Simulation summary

| crystal | space group | functional | cell volume per atom [Å³/atom] |
|---|---|---|---|
| cubic CuNiRhTi | #216 | r²SCAN | 12.8 |
| trigonal O2RaZn | #152 | r²SCAN | 17.7 |
| hexagonal Ca2Rh12Si7 | #174 | r²SCAN | 14.7 |
| tetragonal Ca2GeO6Ti | #123 | r²SCAN | 10.9 |
| LiAgCuBr4 | Imma | r2SCAN+rVV10 | 24.0 |
| monoclinic Cl5HNa6 | #12 | r²SCAN | 21.0 |
| rhombohedral BaLi3MnN3 | #148 | r²SCAN | 12.6 |
| monoclinic Ge2Pd2Pt3 | #12 | r²SCAN | 15.6 |